transition-state theory on r2SCAN+rVV10 (no better than guessing on published processes) run on bare Mo(110) versus amorphous SiO2 with 4.1 OH per nm², initial uptake of Mo(CO)6 after the inhibitor butanal (100 Pa; a full layer wherever it stays), precursor at 10 Pa (remark: this method missed its lab check on sticking probabilities; first steps on ideal surfaces, not a film's selectivity; one patch of a glass that a learned potential made; the slab has a lower form; this approach missed its lab check on selectivity; uptake on Mo(110) may be too low) finished: log10 of the ratio of the uptake rate on Mo(110) to that on SiO₂ at 150 °C = -41.6, log10 of the ratio of the uptake rate on Mo(110) to that on SiO₂ at 250 °C = -34.2, log10 of the ratio of the uptake rate on Mo(110) to that on SiO₂ at 350 °C = -29.2